| formula | system | functional | remark | ground-state F partial charge from intrinsic atomic orbitals [e] |
|---|---|---|---|---|
| atomistic model 3 of SiO2 on the (001) surface of silicon | added F atom (bonded to 1 Si at 1.61 Å; 0.5 Å into the amorphous SiO2 from the interface) at a Si dangling bond (backed by three Si, a model of the Pb1 centre) with added F (charge 0; 0.2 Å into the Si from the interface) in a stack | HSE06 | one small model of the interface | -0.54 |